Q: What does DFT (r2SCAN) give for a single Cl atom inserted into amorphous Ru80P20 (in one cell, at the highest saddle of the easiest endless path, with nearby atoms Ru 2.25, Ru 2.27, Ru 2.29, Ru 2.37 Å away) (remark: a learned potential made the glass; no mode is imaginary here, as the unstable one also moves the host)?
A: The lowest of the three local vibrational mode (LVM) frequencies of Cl in the frozen host is 260 cm^-1, the median of the three chlorine vibration frequencies in the frozen-host approximation is 316 cm^-1 and the highest of the three local vibrational mode (LVM) frequencies of Cl in the frozen host is 382 cm^-1.

Q: What does r²SCAN+rVV10 give for the reaction Sb(CH3)3(g) → Sb(CH3)2* + CH3* (dissociative adsorption; Sb(CH3)2 goes to the As atom and CH3 to the Al atom) at two bonded surface atoms (bare Al and bare As) on bare AlAs(110) (cell area 1.36 nm²) (remark: its k-points omit Γ, so the gap may be too wide)?
A: The highest occupied orbital energy E_HOMO of the unreacted slab (vacuum level at zero) is -5.82 eV and the vacuum-aligned lowest empty level of the slab before the surface reaction is -3.97 eV.

Q: What does hybrid DFT (HSE06) give for an Os dopant on a Zr site (OsZr) in baddeleyite (zirconia) (charge +3, spin 1/2, about C1 symmetry, nucleus: O with 1 Os at 1.96 Å and 2 Zr at 2.16 to 2.17 Å, 1.96 Å from the atom with the most spin)?
A: The ¹⁷O A_iso is -1.36 MHz, the A_dip(¹⁷O) (A∥ = A_iso + 2A_dip) is -5.74 MHz, the C_Q(¹⁷O) is -7.00 MHz, the EFG asymmetry (V_xx − V_yy)/V_zz is 0.24, the N↑ − N↓ in the atom's Voronoi cell is 0.019 electrons and the p contribution to the site's PAW-sphere spin magnetisation is 0.009 electrons.

Task: estimate the r²SCAN+rVV10 result for the W/o-HfO2/W stack in short circuit ((001)-oriented Pca2_1 film, (110)-oriented metal) (8 cation planes thick, bcc W strained to fit the film, abrupt single-domain model, polarization counted from cubic fluorite, with 1/2 O added for each outermost cation at its top interface, polarized toward the top interface, planes counted from the interface that the polarization points away from) (remark: not checked against measurements).
Answer: PDOS of cation plane 1 at the Fermi level 0.11 per eV per cation, PDOS of cation plane 2 at the Fermi level 0.0057 per eV per cation, PDOS of cation plane 3 at the Fermi level 0.00029 per eV per cation, PDOS of cation plane 4 at the Fermi level 2e-05 per eV per cation, PDOS of cation plane 5 at the Fermi level 3.4e-05 per eV per cation and PDOS of cation plane 6 at the Fermi level 0.00040 per eV per cation

Task: estimate the HISS result for a Si vacancy near the SiO2/4H-SiC(11-20) interface (0.7 Å into 4H-SiC from interface 1, site bonded to 3 C + 1 O) (remark: one site in one model; not converged with the cell's size; the same calculation in HSE06 missed its lab check).
Answer: U_eff (q = -3) 1.29 eV

Q: What does PBEsol on HSE06+D3(BJ) geometries give for an O vacancy (charge +2; 5.2 Å into the amorphous HfO2 from the interface; nearest its centre are O at 1.9 Å, O at 2.0 Å and O at 2.3 Å) in a stack of a-HfO2 on monolayer WS2 (remark: atoms' shifts narrowly missed their lab check; one small model of the interface; includes a wider rearrangement of the stack)?
A: The defect-induced initial-state Hf 4f core-level shift for one atom 3.5 Å from the defect center is 0.14 eV, the initial-state contribution to the defect-induced O 1s binding-energy shift ΔE_B of an individual atom 3.6 Å from the defect center (algebraically lower of 2 distinct shifts at that distance) is 0.20 eV, the initial-state O 1s core-level shift (CLS) in binding energy due to the defect for a single atom at 3.6 Å from its centre (higher in value of 2 inequivalent sites there) is 0.48 eV, the initial-state contribution to the defect-induced O 1s binding-energy shift ΔE_B of an individual atom 3.8 Å from the defect center (algebraically lower of 2 distinct shifts at that distance) is 0.27 eV and the initial-state O 1s core-level shift (CLS) in binding energy due to the defect for a single atom at 3.8 Å from its centre (higher in value of 2 inequivalent sites there) is 0.72 eV.

Task: estimate the hybrid DFT (HSE06) result for the C-Ga pair (CO–GaAl) in sapphire (alumina) (charge -1, spin 1/2, about C1 symmetry, nucleus: C with 1 Ga at 1.86 Å and 3 Al at 1.89 to 1.98 Å, part of the defect and with the most spin).
Answer: ¹³C Fermi contact term a 38.6 MHz, anisotropic ¹³C HFC A_aniso (A∥ = A_iso + 2A_aniso) 65.7 MHz, N↑ − N↓ in the atom's Voronoi cell 0.734 electrons, PAW-sphere s spin population of the atom 0.018 electrons and p contribution to the site's PAW-sphere spin magnetisation 0.367 electrons

Q: What does r²SCAN+rVV10 give for the reaction Si-N + CH3OH → Si-OCH3 + H-N of one molecule with one Si-N bond in amorphous Si2N2O (at one 1.73 Å bond picked for a low transition state, with the attacked Si bonded to 1 O and 3 N, and the leaving N to 3 Si at angles of 93° and 156° to the bond, at the transition state) (remark: a learned potential made the glass; the attacked bond doesn't fully break; a higher saddle may lie on the way)?
A: The ν_imag (rest of the glass frozen) is 533 cm^-1, the Si(attacked)–N(leaving) distance is 1.99 angstrom, the r(Si_attacked–O_molecule) is 1.78 angstrom, the distance between the O of the molecule and the transferred H is 1.23 angstrom and the N···H distance (leaving atom to transferred atom) is 1.23 angstrom.

Task: estimate the DFT-LDA result for antipolar orthorhombic (Pbca) HfO2 with Y on 12.5% of the cation sites and compensating vacancies on 3.12% of the O sites, with the dopants clustered on neighbouring sites (Hf28Y4O62 cell at its equilibrium lattice parameters).
Answer: smallest of the three pseudocubic lattice parameters 4.997 angstrom, intermediate axis length of the pseudocubic unit cell 5.063 angstrom and pseudocubic long-axis length 5.180 angstrom

Q: What does PBEsol on r²SCAN+rVV10 geometries give for a free-standing β-Ga2O3 (010) slab (C2/m phase) with 10 cation layers (planes indexed in a 12.2 × 3.0 × 5.8 Å lattice, strained by -2% along both in-plane axes, bare surfaces) (remark: not checked against measurements)?
A: The specific surface energy (mean of both faces, relative to the equally strained crystal) is 1.35 J m⁻² and the energy relative to the bulk β (C2/m) phase without strain is 305.4 meV per cation.

Q: What does LDA on r²SCAN+rVV10 geometries give for a ferroelectric Pca2_1 Hf0.5Zr0.5O2(001) film sandwiched between Ta-terminated TaN(111) electrodes under short-circuit conditions (t = 8 cation layers, ordered alloy, B1 TaN strain-matched to the film, abrupt monodomain model, P = 0 for cubic fluorite, 1/2 excess H per outermost cation at the top interface, P pointing from bottom to top) (remark: the same calculation in HSE06 missed its lab check; an electrode reconstructed)?
A: The electron Schottky barrier height with polarization pointing away from the interface is 0.80 eV, the electron injection barrier at the electrode to which the polarization points is 0.83 eV, the hole SBH at the interface on the tail side of the polarization vector is 3.21 eV and the hole barrier height for polarization directed toward the interface is 3.18 eV.

Q: What does harmonic transition-state theory on r²SCAN+rVV10//rev-vdW-DF2 give for the decomposition of adsorbed SiHN(CH2CH(CH3)(O))(CH3)2 to adsorbed SiN(CH2CH(CH3)(O))(CH3)2 and adsorbed H over Ni(111) (remark: the same calculation in rev-vdW-DF2 missed its lab check on barriers)?
A: The log10(k_f/s⁻¹) at 200 °C is 10.9, the log10(k_f/s⁻¹) at 300 °C is 11.3, the log10(k_f/s⁻¹) at 400 °C is 11.6 and the common logarithm of the rate constant of the back reaction in s⁻¹ per site, at 300 °C and unit coverages is 9.0.

Task: estimate the DFT (r2SCAN) result for Y on Ge's site next to Y on Ge's site in α-quartz GeO2 (P3121) (in its lowest form at each charge) (remark: depends on the cell's size; not checked against measurements).
Answer: P_min (q = 0), lowest principal value of the elastic dipole tensor P_ij (P > 0 for expansion) -0.4 eV, P_2 (q = 0), elastic dipole tensor eigenvalue with P_1 ≤ P_2 ≤ P_3 (positive for expansion) 6.0 eV and maximum eigenvalue of the elastic dipole tensor P_ij for q = 0 (positive = expansive) 10.8 eV

Task: estimate the harmonic transition-state theory on RPBE//rev-vdW-DF2 result for the reaction MoO2I2* + Zn* → MoO2I* + ZnI* on Mo(110) precovered with 14.3 Zn per nm² (1.12 nm² cell) (remark: an adsorbed state may be short-lived; it may split as it lands; no saddle, as the path falls straight to the products; may be too fast, as any rise to the separated fragments isn't counted).
Answer: common logarithm of the rate constant of the forward reaction in s⁻¹ per site, at 200 °C and unit coverages 13.0, common logarithm of the rate constant of the forward reaction in s⁻¹ per site, at 300 °C and unit coverages 13.1 and common logarithm of the rate constant of the forward reaction in s⁻¹ per site, at 400 °C and unit coverages 13.1

Task: estimate the hybrid DFT (HSE06) result for O-deficient site (V_O) with added H close to the a-ZrO2/a-Al2O3 interface (depth in a-Al2O3 = 0.9 Å, relative to interface 1) (remark: one site in one model; includes a wider rearrangement of the stack; not checked against measurements).
Answer: hydrogen binding energy (positive when bound, relative to the free atom) for a charge-conserving reaction at q = 0 2.58 eV and energy required to remove the H atom to a free atom, with the Fermi level at the CBM of amorphous ZrO2 2.58 eV

Task: estimate the rev-vdW-DF2 result for c-C(CHCH2)CH(O)CHCHCH/Rh(100).
Answer: shortest C–Rh bond length between adsorbate and surface 2.11 angstrom, shortest O–Rh bond length between adsorbate and surface 1.96 angstrom, largest C-C bond length inside the adsorbate 1.55 angstrom and C-O bond length of the adsorbed species 1.39 angstrom

Task: estimate the ωB97M-V//r²SCAN+rVV10 result for the etch reaction ScF3(s) + DME(g) → ScF3(DME)(g) (DME = 1,2-dimethoxyethane) of crystalline ScF3 (Pm-3m) (remark: only r2SCAN+rVV10 has a lab check's verdict).
Answer: overall reaction energy per removed atom 1.81 eV

Task: estimate the r²SCAN ΔSCF on r²SCAN+rVV10 geometries result for an N atom (bonded to 2 C and Si) of intact adsorbed SiMe(NMe2)3 on adsorbate-free Cu(111) (surface coverage 1.14 nm⁻²) (remark: not checked against measurements).
Answer: initial-state part of the N 1s shift (relative to N bonded to 2 C and Si in gaseous SiMe(NMe2)3, after adding the adsorbate-free surface's work function) 2.28 eV

Q: What does harmonic transition-state theory on optB88-vdW//rev-vdW-DF2 give for Rh(CH2CHCH2)(CO)2* dissociation to Rh(CH2CHCH2)(CO)* + CO* on Rh-precovered RhAl(110) (Al/Rh termination, 15.8 Rh adatoms nm⁻²) (supercell area of 1.01 nm²) (remark: the same calculation in rev-vdW-DF2 missed its lab check on clean surfaces' barriers; it may split as it lands; may be too fast, as any rise to the separated fragments isn't counted)?
A: The log10(k_f/s⁻¹) at 200 °C is 12.1, the log10(k_f/s⁻¹) at 300 °C is 12.4 and the log10(k_f/s⁻¹) at 400 °C is 12.5.

Task: estimate the hybrid DFT (HSE06) result for the N-Sc pair (NO–ScHf) in ferroelectric orthorhombic hafnium oxide (charge +1, spin 1/2, on the O site with 3 Hf at a mean 2.10 Å, about C1 symmetry, nucleus: N with 1 O at 1.39 Å, 1 Sc at 2.08 Å and 1 Hf at 2.19 Å, part of the defect and with the most spin) (remark: the electron may be partly the host's own).
Answer: p contribution to the site's PAW-sphere spin magnetisation 0.519 electrons

Q: What does hybrid DFT (HSE06) give for a Ga vacancy with added H near the interface of Al2O3 on GaN(0001) (depth 0.8 Å in the GaN, Ga-polar (0001) face against Al2O3, interface 1) (remark: one site in one model)?
A: The net spin polarization N↑ − N↓ in charge state +3 is 1 Bohr magnetons, the shortest bond distance from the H atom, to a neighbouring N, charge state +3 is 1.016 angstrom, the Q(H) from IAO analysis, charge state +3 is 0.31 e and the largest Hirshfeld atomic magnetic moment, on N, in charge state +3 is 0.46 Bohr magnetons.

Task: estimate the r²SCAN ΔSCF on r²SCAN+rVV10 geometries result for a C atom (in CO; bonded to O, and to 3 Co of the surface; one of 2 alike) of the adsorbed product of the step W(CO)5* → W(CO)4* + CO* (earlier: W(CO)6 dissociates at its bond to CO) on adsorbate-free Co(0001) (surface coverage 1.19 nm⁻²) (remark: its lab check passed, but had no case like this; the product may have lower forms).
Answer: C 1s BE (vs. E_F, one-point calibration to experiment) 285.33 eV

Q: What does RPBE on r²SCAN geometries give for Si on Ni's site in amorphous Ni55W45 (mean over sites) (remark: not checked against measurements; a learned potential made the glass)?
A: The formation energy of the substitutional atom, bulk Si and Ni references is -1.00 eV.

Task: estimate the DFT (r2SCAN) result for interstitial H near the a-La2O3/a-SiO2 interface (d = 1.6 Å from interface 1 (a-La2O3 side), La_1O_1 neighbour shell at q = +1, La_3 at q = -1, E_F = E_V of a-La2O3, H2 molecule reservoir) (remark: one site in one model; its depth differs with its charge; not checked against measurements).
Answer: defect formation energy in charge state +1 -2.16 eV

Task: estimate the HSE06 on r²SCAN+rVV10 geometries result for polar Pca2₁ HfO2 with cation-site fractions of 6.25% Ba and 12.5% Ta (zero external stress, single Hf26Ta4Ba2O64 SQS cell, concerted ferroelectric switching by O migration across the cation layers via Pbcm).
Answer: computed E_gap (at the transition state) 4.72 eV

Q: What does r²SCAN on HSE06 geometries give for Ti on Al's site next to Zn on Al's site in wurtzite AlN (P63mc) (charge -1, spin 1/2, about Cs symmetry, nucleus: Al with 4 N at 1.84 to 1.90 Å, 3.12 Å from the atom with the most spin, mean of 2 alike)?
A: The aluminum-27 nuclear quadrupole coupling eQV_zz/h is 3.22 MHz and the N↑ − N↓ in the atom's Voronoi cell is 0.002 electrons.

Task: estimate the DFT (r2SCAN) result for sodium-doped Hf0.5Zr0.5O2 in the polar Pca2_1 phase, Na on 6.25% of cation sites with compensating V_O on 4.69% of O sites (σ = 0, Hf15Zr15Na2O61 SQS (one configuration), monodomain, direction 1 = longest axis, direction 3 = +P defined from the fluorite structure) (remark: not checked against measurements).
Answer: d33 -0.5 pm/V, d31 6.5 pm/V, d32 -6.7 pm/V, d15 5.0 pm/V, d24 12.6 pm/V and clamped-film piezoelectric coefficient d33,f along c -1.07 pm/V

Task: estimate the r²SCAN+rVV10 result for a shorted capacitor of polar (Pca21) Hf0.5Zr0.5O2 (001) between Ti-ended TiN(111) electrodes (8 cation planes thick, ordered alloy, rock-salt TiN strained to fit the film, abrupt single-domain model, polarization counted from cubic fluorite, with Al in place of the metal of the electrode's first plane at its top interface, polarized away from the top interface, at the interface that the polarization points away from) (remark: not checked against measurements; the film became distorted at an interface).
Answer: distance along the interface normal from the film's last cations to the 1st electrode layer 2.69 angstrom, corrugation of the electrode plane nearest the film 0.21 angstrom, areal Bader charge density of the nearer half of the electrode 6.81 e/nm², average net Bader charge of the outermost O in the film -1.56 e and z(outermost O) − z(outermost cations) in the film (z pointing outward) 1.77 angstrom

Q: What does PW6B95-D3(BJ)//ωB97X-D3(BJ) give for the gas-phase ligand exchange MoHF5 + AlH3 → MoH2F4 + AlH2F (remark: not checked against measurements; a species has a lower, rearranged form)?
A: The enthalpy of reaction at 298 K is -134.5 kJ mol⁻¹.

Task: estimate the ωB97X-D3(BJ) result for the pre-reaction complex for the gas-phase abstraction reaction Ta(CH3O)5 + H → Ta(CH3O)4(HCHO) + H2 (calculated as a doublet).
Answer: C-H internuclear distance for the bond broken in going from reactants to products 1.10 angstrom, C-H MBO (bond broken on reaction) 0.97, internuclear distance R(H–H) of the bond created by the reaction 3.49 angstrom and H–H Mayer bond order (bond formed in the reaction) 0.00

Task: estimate the ωB97X-D3(BJ) result for the gas-phase ligand exchange GeH4 + TiCl4 → GeH3Cl + TiHCl3.
Answer: entropy of activation at 298 K and 1 bar (singlet pathway, from separated reactants) -127.7 J/(mol K) and ZPE(TS) − ΣZPE(isolated reactants) for the singlet path 5.1 kJ mol⁻¹

Task: estimate the r²SCAN with half a core hole result for an O atom (neighbours Ga at 1.83 Å (which has 5 O), In at 2.04 Å (5 O), In at 2.18 Å (6 O)) in In-Ga-Zn oxide (amorphous, 2:3:1 metal atomic ratio) (quenched, defect-free, sample ID 5, 1 eV broadening applied, energy calibrant: measured ZnO peak) (remark: not checked against measurements; a learned potential made the glass).
Answer: absolute height of the 1st of 4 peaks in the oxygen K-edge absorption spectrum 0.87 Mb, oxygen K-edge photoabsorption cross section at peak 2 of 4 1.17 Mb, peak absorption cross section σ_peak at the oxygen K edge (3rd peak out of 4) 0.90 Mb and σ_peak (O K-edge, peak 4 of 4) 0.48 Mb